| crystal | symmetry | case | method | remark | isotropic ⁷³Ge hyperfine coupling a [MHz] | axial ⁷³Ge hyperfine coupling b (A∥ = a + 2b) [MHz] |
|---|---|---|---|---|---|---|
| diamond-cubic Ge | Fd-3m | Cu on Ge's site, at the measured lattice, charge -2, spin 1/2, about Cs symmetry, nucleus: Ge with 4 Ge at 2.45 to 2.47 Å, 5.95 Å from the atom with the most spin, mean of 2 alike | PBEsol on HSE06 geometries | probably depends on the cell's size; sensitive to the k-mesh; the isotropic part lacks core polarization | -10.2 | -1.86 |
| alpha-quartz GeO2 | P3121 | vacancy of Ge next to a vacancy of O, charge +1, spin 1/2, about C1 symmetry, nucleus: Ge with 4 O at 1.70 to 1.92 Å, part of the defect, 4.25 Å from the atom with the most spin | hybrid DFT (HSE06) | the isotropic part lacks core polarization | 0.03 | -0.03 |
| β-Ga2O3 | C2/m, monoclinic | (Ge_{Ga}–Ca_{Ga}) defect complex, charge +1, spin 1/2, on the Ga site with 4 O at a mean 1.84 Å and the Ga site with 6 O at a mean 2.00 Å, about C1 symmetry, nucleus: Ge with 4 O at 1.73 to 1.77 Å, part of the defect, 4.85 Å from the atom with the most spin | PBEsol on HSE06 geometries | the isotropic part lacks core polarization | 0.03 | -0.02 |
| zinc-blende SiGe | - | Ta_{Si}, an ordered alloy, charge 0, spin 1/2, about D2d symmetry, nucleus: Ge with 4 Si at 2.40 Å, 8.21 Å from the atom with the most spin, mean of 8 alike | PBEsol on HSE06 geometries | the isotropic part lacks core polarization | -1.10 | -0.04 |